Calculated properties

- monoclinic HfO2 (space group P21/c), Sn on Hf's site next to Ti on Hf's site, charge -1, spin 1/2, about C1 symmetry, nucleus: Ti with 7 O at 2.02 to 2.28 Å, part of the defect and with the most spin: PBEsol on HSE06 geometries (remark: transition-metal guests' couplings missed their lab check; much of the isotropic part may be the PAW potential's error; the orbital term is left out, and may be large) A_iso(⁴⁷Ti) 30.3 MHz
- rutile titanium dioxide, pair made of titanium-site gallium and a missing oxygen atom, charge 0, spin 1/2, about C1 symmetry, nucleus: Ti with 6 O at 1.84 to 2.06 Å, 2.82 Å from the atom with the most spin: r²SCAN on HSE06 geometries (remark: hardly checked against measurements for such a metal; the defect's images may have set the spin's place; much of the isotropic part may be the PAW potential's error; the orbital term is left out, and may be large; in a test radical the isotropic part was over 25% off the all-electron value) A_iso(⁴⁷Ti) 2.07 MHz